{"formula": "hydroxylated monoclinic HfO2(-111), with 2.3 terminal OH and 2.3 bridging OH per nm²", "case": "surface Hf atom (bonded to 6 O, and to N of the adsorbate; 1.9 Å below the adsorbate-free surface's top heavy atom) beside the adsorbed product of the step OH* + aniline → NHPh* + H2O, coverage 0.76 per nm²", "xc": "r2SCAN ΔSCF on r2SCAN+rVV10 geometries", "remark": "its lab check passed, but had no case like this; its calibration, in a metal, may not carry over; the product may have lower forms; less sure for a transition metal in a compound", "core-level Hf 4f7/2 binding energy (from the vacuum level of the adsorbate-free surface, calibrated to one measured line) [eV]": 21.02}